{"formula": "bare Al(111)", "case": "ordered monolayer of the alkyne C6H10 (R-C≡CH → RCC* + ½ H2, R = butyl), 4.84 molecules per nm², 1 per cell", "xc": "r2SCAN+rVV10 on rev-vdW-DF2 geometries", "remark": "not checked against measurements", "bare-substrate work function [eV]": 4.21}
{"formula": "bare Ir(111)", "case": "ordered monolayer of the phosphonic acid C7H9O3P (R-PO(OH)2 → RPO3H* + ½ H2, R = benzyl), 5.24 molecules per nm², 2 per cell", "xc": "rev-vdW-DF2", "remark": "not checked against measurements", "bare-substrate work function [eV]": 5.78}